Calculated properties

- MoPO5 (space group C2/c): SCAN0 magnetization M 0.14 μ_B/atom
- UAs2 (space group P4/nmm): PBEsol+SOC magnetization M 0.35 μ_B/atom
- PbFe2Cl6 (space group P-31m): revTPSS magnetization M 0.89 μ_B/atom
- Co6N (space group P-31m), spins alternating (0001) planes: MGGAC magnetization M 0.00 μ_B/atom
- Cu4Ti3Mg (space group R-3m): AM05 magnetization M 0.22 μ_B/atom
- Sn2Co3Ni6Pd (space group P-3m1), on the lattice of PdNi6Au3Sn2: rMS-RPBEl magnetization M 0.62 μ_B/atom
- Pd3FeB4 (space group Pmm2), spins up-up-down: r2SCAN meta-GGA magnetization M 0.08 μ_B/atom
- Fe2LaSi (space group P63/mmc): WC magnetization M 0.66 μ_B/atom
- Pt3WTi2 (space group P3m1): r2SCAN meta-GGA magnetization M 0.27 μ_B/atom
- Al5NiPt2Co2 (space group Amm2), +2.4% uniaxial strain along [010], other dimensions held: r2SCAN meta-GGA magnetization M 0.19 μ_B/atom
- Ni2Pt3Co2 (space group Cm): r2SCAN meta-GGA magnetization M 0.92 μ_B/atom
- Cu3SeF8 (space group C222): DFT (PBEsol) magnetization M 0.08 μ_B/atom
- AlNiNbTa (space group F-43m), on the lattice of TaMoNiAl: DFT (PBEsol) magnetization M 0.00 μ_B/atom
- MnHf4 (space group Ibam), +0.5% biaxial strain in the (001) plane: BEEF-vdW magnetization M 0.15 μ_B/atom
- MnPbBaO4 (space group I4mm): ωB97X magnetization M 0.00 μ_B/atom
- NiV6P (space group Pm-3): r2SCAN+rVV10 magnetization M 0.38 μ_B/atom
- Zr2WCo3AlGe2 (space group Pm): HSE06 hybrid DFT magnetization M 0.43 μ_B/atom
- WVTiTaS8 (space group P2/m): HSE06+D3(BJ) magnetization M 0.12 μ_B/atom
- SnCu14Mn (space group P4/mmm), on the lattice of MnNi14Sn: HSE06 hybrid DFT magnetization M 0.29 μ_B/atom
- Heusler FeCo2Ge (space group Fm-3m): DFT (PBEsol) magnetization M 1.34 μ_B/atom; vs experimental value: saturation moment per atom = 1.43 μB (L2_1)
- CuBa4O5 (space group I4/m): HSE06 hybrid DFT magnetization M 0.10 μ_B/atom
- CeZnCd (space group P63/mmc), on the lattice of CeZnIn: r2SCAN meta-GGA magnetization M 0.47 μ_B/atom
- Rh4CoSi2 (space group R-3m), spins 120° spiral: HSE12s magnetization M 0.00 μ_B/atom
- Ni2CoFe4 (space group Fmm2): DFT (PBEsol) magnetization M 1.82 μ_B/atom
- VPdTe4 (space group Cm): HSE06 hybrid DFT magnetization M 0.17 μ_B/atom
- C8H28F6N2O4V2 (space group P-1), at 1 GPa: DFT-LDA magnetization M 0.04 μ_B/atom
- Fe6GaGe (space group P-6m2), -1% biaxial strain in the (0001) plane: r2SCAN meta-GGA magnetization M 1.86 μ_B/atom
- MnSbS2Br (space group C2/m), -3% biaxial strain in the (001) plane, other dimensions held: r2SCAN meta-GGA magnetization M 1.00 μ_B/atom
- CsNiF3 (space group Pm-3m): PBEsol+SOC (remark: not the ground state) magnetization M 0.40 μ_B/atom; vs experimental value: CsNiF3 (phase not stated): saturation moment per atom = 0.12 μB (4.2 K, not the form ordering near 2.7 K)
- Ni3Pt5 (space group P4/mmm), spins alternating (110) planes: vdW-DF2 magnetization M 0.00 μ_B/atom
- CoHgF2 (space group R-3m), spins parallel: DFT (PBEsol) magnetization M 0.69 μ_B/atom
- FeRuBa2O6 (space group Fm-3m), +1.5% uniaxial strain along [111]: v2-sregTM magnetization M 0.77 μ_B/atom